Calculated properties

According to r2SCAN, stannite CuZn₂GaSe₄ (space group I4̄2m, No. 121) has a r2SCAN-calculated ε_inf of 7.62.
At the r2SCAN level, orthorhombic Pb₂MgO₅ (space group Cmcm, No. 63) shows an energy of the next band above the CBM at the same k-point, relative to the CBM of 2.10 eV, a minimum splitting between the top two valence bands near the VBM of 0.03 eV, a m_h* along the lightest direction of 0.75 m0, a maximum eigenvalue of the hole effective-mass tensor of 11.25 m0, an energy separation between the VBM and the opposite-spin valence band edge of 0.00 eV and a vertical energy spacing from the valence band edge to the next band below of 0.13 eV.
According to r2SCAN with independent particles and HSE06's gap, at long wavelengths, tetragonal Ba₂AgScO₄ (space group P4/mmm, No. 123) (gap: HSE06, wavelength: 589, thickness: 500) has an index of refraction n(λ → ∞) at the independent-particle level of 2.069 and a long-wavelength birefringence in the independent-particle approximation of 0.067.
According to r2SCAN, Zn2Sn2Sb3P (space group C2) has a heat of formation of -0.1 eV/atom.
At the r2SCAN+rVV10 level, tetragonal LaMgBi₂ (space group P4/nmm, No. 129) shows a heat of formation of -0.7 eV/atom.
At the HSE06 level, monoclinic BiCu₃Se₄ (space group Cm, No. 8) shows a calculated band gap of 0.0 eV.
According to evGW0 from r2SCAN, tetragonal CaAg₂O₄ (space group I4₁/a, No. 88) has a minimum direct band gap (evGW0) of 2.72 eV.
At the r2SCAN, with independent particles level, Cu6AgGa6 (space group Immm) shows a thin-film extinction coefficient (k) at λ = 365 nm of 3.31 and a Re(ñ) of the film at 365 nm of 1.41.
According to r2SCAN, the (100) surface of Sc8RuAg2 (space group C2/m) has a workfunction of 3.5 eV.
According to fully quasi-harmonic phonons in HSE06 (with r2SCAN's k-mesh correction), monoclinic Mg₃SeS₂ (space group Cc, No. 9) has a mean linear thermal expansivity at T = 300 K from fully quasi-harmonic HSE06 phonons of 5.8 10⁻⁶/K.
According to r2SCAN, the (211) surface of Fe2Be (space group I4/mcm) has a workfunction of 4.6 eV.
According to an index that was given by hand, rhombohedral CoNi₃Ga (space group R3̄m, No. 166) (gap: HSE06, wavelength: 248, period: 100, width: 30, height: 150) (remark: with an index that was given by hand) has a wire-grid PER at 248 nm of 23.8 dB, a WGP transmittance at 248 nm of 45 %, a Re(ñ) of the film at 248 nm of 1.69 and a thin-film extinction coefficient (k) at λ = 248 nm of 2.08.